We ran RPBE on r²SCAN+rVV10 geometries on a short-circuited Mo(110)/Hf<sub>0.5</sub>Zr<sub>0.5</sub>O<sub>2</sub>(001)/Mo(110) capacitor with a polar Pca2_1 film (8 cation planes, ordered alloy, strained bcc Mo (film lattice), abrupt monodomain, P vs cubic fluorite, top interface with 100% Nb outermost cations and +1/2 O per outermost cation, P away from the top interface) (remark: not checked against measurements) and found that its electron barrier shift ΔΦ<sub>e</sub> at the upper interface (nonstoichiometric minus stoichiometric) is 0.50 eV.
We ran PBEsol on r²SCAN+rVV10 geometries on the short-circuited Pt/o-Hf<sub>0.5</sub>Zr<sub>0.5</sub>O<sub>2</sub>/Pt heterostructure (polar Pca2_1 phase, all layers (111)-oriented) (6 cation planes thick, ordered alloy, fcc Pt strained to fit the film, abrupt single-domain model, polarization counted from cubic fluorite, with 1/2 O added for each outermost cation at its top interface, polarized toward the top interface) (remark: not checked against measurements; an electrode reconstructed; the film became distorted at an interface; an electrode reconstructed in the reference capacitor) and found that its electron barrier shift ΔΦ<sub>e</sub> at the upper interface (nonstoichiometric minus stoichiometric) is 1.06 eV.
When the short-circuited TiN(111)/Pca2_1-Hf<sub>0.5</sub>Zr<sub>0.5</sub>O<sub>2</sub>(001)/TiN(111) heterostructure with each electrode terminated by its N plane (8 cation planes across the film, ordered alloy, misfit taken up by straining the rock-salt TiN, abrupt single-domain approximation, P measured from cubic fluorite, 1/2 O inserted per terminal cation at the top interface, downward polarization) is calculated with TASK on r²SCAN+rVV10 geometries (remark: not checked against measurements; an electrode reconstructed; an electrode reconstructed in the reference capacitor), the electron barrier shift ΔΦ<sub>e</sub> at the upper interface (nonstoichiometric minus stoichiometric) is 0.47 eV.
When a short-circuited Ru(0001)/Hf<sub>0.5</sub>Zr<sub>0.5</sub>O<sub>2</sub>(111)/Ru(0001) capacitor with a polar Pca2_1 film (6 cation planes thick, ordered alloy, hcp Ru strained to fit the film, abrupt single-domain model, polarization counted from cubic fluorite, with Zn in place of all the outermost cations and 1 O removed for each outermost cation at its top interface, polarized away from the top interface) is calculated with PBEsol on r²SCAN+rVV10 geometries (remark: not checked against measurements), the electron barrier shift ΔΦ<sub>e</sub> at the upper interface (nonstoichiometric minus stoichiometric) is 1.04 eV.
We ran RPBE on r²SCAN+rVV10 geometries on a short-circuited Mo(110)/HfO<sub>2</sub>(001)/Mo(110) capacitor with a polar Pca2_1 film (8 cation planes thick, bcc Mo strained to fit the film, abrupt single-domain model, polarization counted from cubic fluorite, with 1/2 O added for each outermost cation at its top interface, polarized toward the top interface) (remark: not checked against measurements) and found that its electron barrier shift ΔΦ<sub>e</sub> at the upper interface (nonstoichiometric minus stoichiometric) is -0.66 eV.
When a short-circuited Mo(110)/ZrO<sub>2</sub>(001)/Mo(110) capacitor with a polar Pca2_1 film (8 cation planes thick, bcc Mo strained to fit the film, abrupt single-domain model, polarization counted from cubic fluorite, with 1/2 H added for each outermost cation at its top interface, polarized away from the top interface) is calculated with LDA on r²SCAN+rVV10 geometries (remark: not checked against measurements), the electron barrier shift ΔΦ<sub>e</sub> at the upper interface (nonstoichiometric minus stoichiometric) is 0.13 eV.
When a short-circuited Ru(0001)/ZrO<sub>2</sub>(111)/Ru(0001) capacitor with a polar Pca2_1 film (6 cation planes thick, hcp Ru strained to fit the film, abrupt single-domain model, polarization counted from cubic fluorite, with 1/2 O removed for each outermost cation at its top interface, polarized toward the top interface) is calculated with RPBE on r²SCAN+rVV10 geometries (remark: not checked against measurements), the electron barrier shift ΔΦ<sub>e</sub> at the upper interface (nonstoichiometric minus stoichiometric) is -0.38 eV.
When a short-circuited W(110)/Hf<sub>0.5</sub>Zr<sub>0.5</sub>O<sub>2</sub>(001)/W(110) capacitor with a polar Pca2_1 film (8 cation planes, ordered alloy, strained bcc W (film lattice), abrupt monodomain, P vs cubic fluorite, top interface with 100% Nb outermost cations and +1/2 O per outermost cation, P away from the top interface) is calculated with PBEsol on r²SCAN+rVV10 geometries (remark: not checked against measurements), the electron barrier shift ΔΦ<sub>e</sub> at the upper interface (nonstoichiometric minus stoichiometric) is 0.16 eV.
When the short-circuited TaN(111)/Pca2_1-Hf<sub>0.5</sub>Zr<sub>0.5</sub>O<sub>2</sub>(001)/TaN(111) heterostructure with each electrode terminated by its Ta plane (8 cation planes thick, ordered alloy, rock-salt TaN strained to fit the film, abrupt single-domain model, polarization counted from cubic fluorite, with 1/2 O removed and 1/2 F added for each outermost cation at its top interface, polarized toward the top interface) is calculated with LDA on r²SCAN+rVV10 geometries (remark: not checked against measurements; an electrode reconstructed; an electrode reconstructed in the reference capacitor), the electron barrier shift ΔΦ<sub>e</sub> at the upper interface (nonstoichiometric minus stoichiometric) is -0.27 eV.
When tetragonal (P4mm) BaTiO<sub>3</sub>(001) sandwiched between short-circuited Pt(001) electrodes (17 cation planes (BaO termination), fcc Pt in-plane strained to match the film, abrupt single-domain, top-side terminal cations entirely replaced by Pb, P up with the top interface on its head side) is calculated with RPBE on r²SCAN+rVV10 geometries (remark: not checked against measurements), the electron barrier shift ΔΦ<sub>e</sub> at the upper interface (nonstoichiometric minus stoichiometric) is -0.44 eV.